First-principles data

Q: What does AM05 give for rhombohedral Lu$_2$C$_3$N$_6$ in R32 (+2.25% biaxial strain in the (10-10) plane)?
A: The E$_{strained}$ − E$_{unstrained}$ is 7.793 meV per atom and the ⟨σ$_∥$⟩ (tension positive) is 3.822 GPa.

Q: What does LDA give for stannite ZnCu$_2$GeSe$_4$ in I$\bar{4}$2m (-2.4% uniaxial strain along [100])?
A: The E$_{strained}$ − E$_{unstrained}$ is 1.959 meV per atom and the uniaxial tensile stress (negative in compression) is -1.224 GPa.